Task: estimate the HSE06-D3(BJ)//r2SCAN+rVV10 with a ωB97M-V cluster correction result for the etch step (*CH2)2(*O)SiF + H2O(g) → (*CH2)2SiF(OH) + *OH (H2O breaking the Si-O back bond; CH2 in place of two of the site's O neighbours) on α-cristobalite SiO<sub>2</sub>(101) at a single-silanol coverage of 4.9 groups/nm² (1.63 nm² surface cell) (remark: r2SCAN+rVV10 missed its lab check on barriers).
Answer: activation barrier (from the adsorbed state) 1.93 eV, transition-state energy (relative to the separated reactants) 1.28 eV and reverse barrier 0.93 eV

Task: estimate the r2SCAN+rVV10 result for the reaction O-Hf(NEtMe)3* + H2O → O-Hf(NEtMe)2(OH)* + HNEtMe (co-reactant's ligand exchange; following O-H* + Hf(NEtMe)4 → O-Hf(NEtMe)3* + HNEtMe; the grafted Hf is bonded to two O of the surface) on amorphous InGaZnO<sub>4</sub> with a surface OH concentration of 6.9 per nm² (1.16 nm² surface cell) (remark: this method missed its lab check on barriers; one patch of a glass that a learned potential made; the reference surface relaxed to a lower form).
Answer: activation barrier (from the adsorbed state) 0.54 eV, transition-state energy (relative to the separated reactants) -0.41 eV, reverse barrier (from the adsorbed products) 0.88 eV and overall barrier (largest rise from any state to a later one, desorption included) 1.00 eV

Q: What does r2SCAN+rVV10 give for the reaction Et* + H* → C2H6 (ligand's removal by adsorbed hydrogen; following C2H6 → Et* + H*) on clean Cu(111) (0.88 nm² surface cell) (remark: not checked against measurements)?
A: The activation barrier is 0.72 eV and the reverse barrier (from the adsorbed products) is 1.39 eV.

Task: estimate the r2SCAN+rVV10 result for the etch step (*Ge)2(*SiH)Ge• + CF4(g) → (*Ge)2(*SiH)GeF + CF3(g) (the dangling bond taking F from CF4) on (2×1) Si<sub>0.5</sub>Ge<sub>0.5</sub>(100) with one hydrogen atom chemisorbed on each atom of the surface dimers (1.22 nm² surface cell) (remark: this method missed its lab check on barriers; one random arrangement of the alloy; semilocal DFT tends to lower or remove radicals' barriers).
Answer: activation barrier (from the adsorbed state) 1.53 eV, transition-state energy (relative to the separated reactants) 1.34 eV, reverse barrier (from the adsorbed products) 0.92 eV and overall barrier (largest rise from any state to a later one, desorption included) 1.53 eV